Calculated properties

Formula, Symmetry, Theory, Result
YGe3N3, "P6322, no. 182", DFT (r2SCAN), density ρ 4.94 g/cc; E_compound − E_competing phases 224 meV/atom; E_coh 4.72 eV/atom
Zr2SiO6, P21/c, DFT (r2SCAN), density ρ 5.37 g/cc; E_coh 7.12 eV/atom
AlCu3O6, "Pmma, no. 51", DFT (r2SCAN), density ρ 5.41 g/cc; E_compound − E_competing phases 70 meV/atom; E_coh 4.46 eV/atom; total DOS at the Fermi energy 0.10 per eV per atom
GeSb2Se5, C2/m, r²SCAN+rVV10, density ρ 5.17 g/cc; E_compound − E_competing phases 20 meV/atom; E_coh 3.17 eV/atom